Simulation summary

vanadium(III) chloride, freestanding sheet, -1.2% equibiaxial in-plane strain
functional: DFT-LDA
density of states within about 0.2 eV of the Fermi level: 1.046 states/eV per atom
spin polarisation near the Fermi level: 100 %
largest spin moment on one atom: 1.706 μB

InAlZnO₄ [R3m], (0001) biaxial strain, ε = +1%
functional: GGA-PBE
calculated smallest direct gap: 1.735 eV

chalcopyrite lithium indium diselenide
functional: PBE+D3(BJ)
remark: doubtful: it includes the strain energy of another functional's geometry
formation energy: -0.86 eV/atom

CdI2-type hafnium diselenide
functional: PBE+D3(BJ)
remark: without LO-TO splitting
highest zone-center phonon frequency: 219 cm-1